iridium (#225), unsupported (111) film with a thickness of 0.22 nm, made, 1 atomic layer | r²SCAN (remark: this method missed its lab check on elements' work functions; the relaxation wasn't fully converged; magnetic here, unlike the bulk, perhaps spuriously) | work function 6.01 eV
*NH$_{2}$NH → *NHNH + *H over Cu(111) | harmonic transition-state theory on rev-vdW-DF2 (remark: this method missed its lab check on barriers) | log10(k$_{1}$/s⁻¹), forward step, T = 200 °C 0.0 | log10(k$_{1}$/s⁻¹), forward step, T = 300 °C 2.4 | log10(k$_{1}$/s⁻¹), forward step, T = 400 °C 4.2 | log10 of the backward rate constant in site⁻¹ s⁻¹ at 300 °C and unit coverages 6.7
inward diffusion of N at the Si-terminated hexagonal MoSi2(10-11) surface, 1.4 N atoms/nm², from its most stable site on the surface to that up to 2.15 Å deep | r²SCAN+rVV10 + harmonic transition-state theory on rescaled rev-vdW-DF2 geometries and vibrations (remark: not checked against measurements) | decimal logarithm of the rate constant k in reciprocal seconds at 200 °C -0.8 | decimal logarithm of the rate constant k in reciprocal seconds at 300 °C 1.6 | decimal logarithm of the rate constant k in reciprocal seconds at 400 °C 3.4
polar orthorhombic (Pca21) Hf0.5Zr0.5O2 with Ge on 3.12% of the cation sites and Ti on 3.12% of the cation sites, stress-free, one quasi-random Hf15Zr15GeTiO64 cell, single domain, axis 1 the long one and 3 along the polarization as counted from fluorite | DFT-LDA (remark: not checked against measurements) | elastic stiffness C$_{44}$ 86 GPa | elastic stiffness C$_{55}$ 87 GPa | elastic stiffness C$_{66}$ 127 GPa
bare Mo(110), ordered monolayer of the phosphonic acid C12H24F3O3P (R-PO(OH)2 → RPO3H* + ½ H2, R = 12,12,12-trifluorododecyl), 4.09 molecules per nm², 2 per cell | rev-vdW-DF2 | no. of gauche bonds in tails 0 per cell | mean number of adsorbate–substrate bonds 3 per molecule | mean molecule–substrate oxygen–molybdenum bond distance 2.26 angstrom
an O vacancy near the interface of amorphous HfO2 on amorphous InGaZnO4, 2.4 Å into the amorphous InGaZnO4 from interface 1, total charge +1, reaction: H in the O vacancy → the vacancy + H on a nearby anion | HSE (remark: one path at one site in one model; not checked against measurements) | energy barrier from the initial state to the transition state 1.21 eV
a-SiO$_{2}$ (4.1 OH/nm²), Si atom (in a molecule with no bond to the surface; bonded to H and 3 N) of intact adsorbed SiH(NMe2)3, coverage 0.69 per nm² | r²SCAN+rVV10 (remark: one small patch, and a learned potential made the glass; the surface is metastable, as it has a lower form) | r(Si-H) 1.48 angstrom | shortest Si–N bond length 1.69 angstrom | max. Si-N bond distance 1.75 angstrom | Δz above the uppermost heavy atom of the adsorbate-free surface 0.3 angstrom
reaction cyclo[C(CF3)CHC(CF3)OSiHO]* → SiHOC(CF3)(CHC(CF3)(O))* on Rh(111) | r²SCAN+rVV10//rev-vdW-DF2 (remark: not checked against measurements; the slab's lower magnetic state isn't used) | reaction energy with each species adsorbed separately 0.40 eV